Computed values

Calculations on oxygen at the [1-10] tilt Σ3 (111) symmetric coincidence-site-lattice grain boundary in BCC Mo (solute concentration at the boundary of 1 atom/0.69 nm²) with r2SCAN (remark: not checked against measurements) yield a surface segregation energy from an interstitial site in bulk Mo, solute at its most stable site on either fracture surface (negative if bound) of -3.52 eV.